## Ga4NSb3 in Pmm2
r2SCAN results
remark: without LO-TO splitting
highest zone-center phonon: 541 cm⁻¹

## TaTiAu8 in Cmmm, #65
PBEsol results
formation energy: -0.15 eV per atom

## TaRhIr2 in P4/mmm, #123
LDA results
density of states within about 0.2 eV of the Fermi level: 0.389 states/eV per atom
mean Fermi velocity: 6.242 10⁵ m/s

## ordered Ta0.5Nb0.5Rh2Al3 in I4/mmm, #139
WC+SOC results
density of states within about 0.4 eV of the Fermi level: 0.375 states/eV per atom

## BaMg3C4N8 in R-3m, #166
TM results
electron effective mass: 0.55 electron masses

## NaLi2LaP2 in P-3m1, #164
LDA results
elastic constant C13: 29.54 GPa
elastic constant C33: 97.68 GPa
elastic constant C44: 52.63 GPa
Poisson's ratio (Hill average): 0.180
longitudinal speed of sound in a polycrystal: 5.809 km/s
transverse speed of sound in a polycrystal: 3.627 km/s

## CoAsO4 in C2/m, at 2 GPa
LDA results
theoretical band gap: 0.96 eV

## Ru2IrAg in Pmmm
MACE-MPA-0 (machine-learned potential) results
remark: without LO-TO splitting
highest zone-center phonon: 167 cm⁻¹

## TiWPtAl3 in Amm2, -3% uniaxial strain along [010]
PET-MAD-S 1.6 (machine-learned potential) results
remark: without LO-TO splitting
highest zone-center phonon: 384 cm⁻¹

## Cu3Al in Imm2
r2SCAN results
remark: without LO-TO splitting
highest zone-center phonon: 318 cm⁻¹

## Sr2TiGeO6 in Fm-3m, #225
MACE-MPA-0 (machine-learned potential) results
volume: 11.8 Å³ per atom

## MgHg2Te3 in Imm2, #44, P = 4 GPa
r2SCAN results
lowest optical phonon at the zone centre (negative if imaginary): 13.39 cm⁻¹

## PtAg5 in P-6m2, #187
HSE06 results
remark: doubtful: it includes the strain energy of another functional's geometry
energy relative to the P-62m structure: -4.39 meV/atom

## LaMoO4 in C2/c, #15
MACE-MPA-0 (machine-learned potential) results
shear modulus (Hill average): 39.23 GPa
Young's modulus (Hill average): 105.7 GPa
Poisson's ratio (Hill average): 0.347
longitudinal speed of sound in a polycrystal: 5.365 km/s
transverse speed of sound in a polycrystal: 2.595 km/s
elastic Debye temperature: 358.6 K

## MgCdSnS3 in P3m1
r2SCAN-L results
volume: 20.9 Å³ per atom

## LaBi2As in C2/m, #12
SOGGA11 results
volume: 27.5 Å³ per atom

## Na2MnSnS4 in I-4, #82, (001) in-plane biaxial strain of +3%
SCAN+rVV10 results
largest spin moment on one atom: 4.379 μB

## PdPbF6 in R-3, #148, (0001) in-plane biaxial strain of -2%
AM05 results
theoretical band gap: 1.51 eV

## ordered SnS0.5Te1.5 in Cm, #8
SCAN+rVV10 results
formation energy: -0.09 eV per atom

## VMnAl2 in F-43m, -1% uniaxial strain along [110]
optB86b-vdW results
volume: 12.7 Å³ per atom

## HgCd2SSe2 in P3m1, #156
PBEsol results
volume: 21.6 Å³ per atom

## PtSeTe in P-3m1, -2.25% uniaxial strain along [1-100]
r2SCAN+D3(BJ) results
remark: without LO-TO splitting
highest zone-center phonon: 213 cm⁻¹

## Ru2AgCu3 in Amm2, #38, P = 3 GPa
r2SCAN results
density of states within about 0.2 eV of the Fermi level: 1.108 states/eV per atom

## Ag3ZrF7 in Cm
r2SCAN+D3(BJ)+SOC results
remark: doubtful
hole mass (harmonic mean over directions): 6.437 m_e

## Pb3SSe2 in P-3m1, #164
PBEsol results
lattice constant a: 4.268 Å
lattice constant c: 10.45 Å
density: 8.178 g/cm³
mean distance to the nearest neighbour: 3.004 Å

## CuInCl4 in I-4, #82
HSE06 results
remark: doubtful: it relaxed to a cell whose proportions differ from the given one's by over 8%
volume: 30.1 Å³ per atom

## stannite Cu2HgGeS4 in I-42m, -2.25% uniaxial strain along [110], other dimensions held
PBEsol results
lowest optical phonon at the zone centre (negative if imaginary): 40.65 cm⁻¹

## PbHg3S2Te2 in Amm2, #38
r2SCAN results
remark: without LO-TO splitting
highest zone-center phonon: 269 cm⁻¹

## Li2AlF5 in P4/mmm
MS0 results
remark: doubtful
hole mass (harmonic mean over directions): 2.727 m_e

## Zr2CrAu in Fm-3m
LDA (VWN) results
density of states within about 0.2 eV of the Fermi level: 1.038 states/eV per atom
mean Fermi velocity: 2.806 10⁵ m/s

## LiCa2La3Co3Cu3 in C2
vdW-DF3-opt2 results
theoretical band gap: 0.00 eV

## Sn2TaNbO7 in Cm, #8
HSE06 results
theoretical band gap: 2.57 eV